First-principles data

Task: estimate the r2SCAN result for ZrPdP [Pnma].
Answer: L* value 75, a* coordinate in CIELAB color space 1, yellowness (b*) 3 and CIELAB chroma C* 3

Task: estimate the HSE06 result for CdInSbSe [R3m].
Answer: computed direct gap Eg^dir 0.44 eV, computed band gap with SOC 0.18 eV and computed direct gap Eg,dir with spin-orbit coupling included 0.18 eV

Q: What does r2SCAN give for MnNiAs4 [P2/m]?
A: The ΔHf is -0.26 eV per atom.

Q: What does HSE06 give for Sr2MgSb2 [Cmc21]?
A: The computed direct gap Eg^dir is 1.61 eV, the computed band gap with SOC is 1.17 eV and the computed direct gap Eg,dir with spin-orbit coupling included is 1.48 eV.

Q: What does r2SCAN give for CeN4SrTc [P21/m]?
A: The electron effective mass mn* (density of states) is 2.6 m₀, the effective density of states at the conduction band edge at room temperature is 1.1e+20 cm⁻³, the E(next same-spin CB) − E(lowest CB) is 0.18 eV, the valence-band hole effective mass is 13 m₀, the mh* (DOS) is 9.0 m₀ and the Nv at room temperature is 6.8e+20 cm⁻³.

Q: What does r2SCAN give for CoGaRhZr [F-43m]?
A: The C11 is 244 GPa, the C12 is 140 GPa and the C44 is 83.7 GPa.

Q: What does r2SCAN give for BaLaIr4Ge4 [P4/mmm]?
A: The Ba 5d partial density of states at the Fermi level per eV per Ba atom is 0.66, the La 5d partial density of states at the Fermi level per eV per La atom is 1.21, the La 4f partial density of states at the Fermi level per eV per La atom is 0.078, the Ir 5d partial density of states at the Fermi level per eV per Ir atom is 0.36, the Ge 4s partial density of states at the Fermi level per eV per Ge atom is 0.027 and the Ge 4p partial density of states at the Fermi level per eV per Ge atom is 0.25.

Task: estimate the r2SCAN+rVV10 result for tribarium diphosphide [P-3m1].
Answer: Vzz at the P nucleus 0.184 ×10²¹ V/m² and η of the EFG at P 0.00

Q: What does r2SCAN give for Au3Mg3Sr [P63/m]?
A: The unscreened plasma energy of the conduction electrons is 4.10 eV, the smallest principal value of unscreened ħω_p is 2.91 eV, the lowest plasmon energy is 8.68 eV, the plasmonic quality factor −ε1/ε2 at 633 nm is 1.0, the solar absorptance αs (opaque) is 28 % and the daylight transmission at 10 nm thickness is 31 %.

Task: estimate the r2SCAN+rVV10 result for Bi4MnSe7 [Cm].
Answer: cell volume per atom 27.6 Å^3/atom

Task: estimate the r2SCAN shifted to the HSE06 gap result for LaWBO6 [P21].
Answer: refractive index in the long-wavelength limit 1.96, optical dielectric constant 3.83, n at 589 nm 1.99, birefringence in the long-wavelength limit 0.006, Δn at 589 nm 0.006 and Abbe number Vd 39

Q: What does r2SCAN give for BaCa2LaPt [P4/mmm]?
A: The L* value is 78, the a* coordinate in CIELAB color space is -3, the yellowness (b*) is 5 and the CIELAB chroma C* is 6.